| Formula | Symmetry | Case | Method | Remark | Result | experiment |
|---|---|---|---|---|---|---|
| tetragonal Cd$_{3}$GaS$_{4}$Cl | No. 82 | - | r²SCAN+rVV10 | - | volume 24.7 Å^3/atom | - |
| hexagonal NiZn$_{2}$(11-20) | No. 189 | NM calculation | DFT (r2SCAN) | - | E$_{surf}$ 1.31 J/m2 | - |
| triclinic Ga$_{5}$Al$_{3}$TiO$_{14}$ | No. 1 | - | DFT-PBEsol | - | ρ 5.37 g/cm³; energy relative to the most stable decomposition products 44 meV/atom | - |
| cubic BAs | No. 216 | Ge-for-As substitution (Ge$_{As}$) | a hydrogen-like model (on r²SCAN's band mass) | a hydrogen-like estimate | distance of the deepest charge transition level from the closer band edge 0.07 eV; Ge acceptor binding energy measured from the VBM 0.07 eV | - |
| Ti12Rh8Au5 | I4/mmm | - | DFT (r2SCAN) | - | ρ 10.14 g/cm³; cohesive energy of the solid 5.33 eV per atom; total density of states (TDOS) at E$_{F}$ 0.73 per eV per atom | - |
| tetragonal TiGeTe | No. 129 | - | DFT (r2SCAN) | - | modulus of rigidity 32 GPa; elastic modulus 76 GPa | - |
| monoclinic Zr$_{5}$TaC$_{6}$(10-1) | No. 12 | - | BEEF-vdW, on RPBE's structures | - | BEEF-vdW oxygen adsorption energy E$_{ads}$ -0.25 eV | - |
| hexagonal Zr$_{5}$CSb$_{3}$ | No. 193 | - | DFT (r2SCAN) | - | volume 20.0 Å^3/atom | - |
| 6H-BaTcO3 | P63/mmc | - | hybrid DFT (HSE06) | - | theoretical energy gap 2.90 eV | - |
| trigonal MgF$_{2}$ | No. 162 | - | hybrid DFT (HSE06) | - | theoretical energy gap 9.47 eV | MgF2 (P42/mnm): band gap 12.0 eV |
| monoclinic Na$_{2}$Pd$_{3}$Pt$_{3}$GeSi$_{3}$ | No. 8 | - | DFT (r2SCAN) | - | volume 16.9 Å^3/atom | - |
| orthorhombic Cs$_{2}$TiO$_{3}$ | No. 63 | - | hybrid DFT (HSE06) | - | E$_{f}$ -2.46 eV per atom | - |